{"formula": "amorphous SiO₂ surface carrying 4.1 × 10¹⁴ OH/cm²", "case": "band of the bend of OH bonded to Si (the highest in wavenumber of 3 such; one mode per cell), 1.5 nm² cell", "xc": "r²SCAN+rVV10", "remark": "such values missed their lab check in r2SCAN+rVV10; one small patch, and a learned potential made the glass", "harmonic frequency ω [cm⁻¹]": 1143, "harmonic wavenumber with deuterium substituted for hydrogen [cm⁻¹]": 831}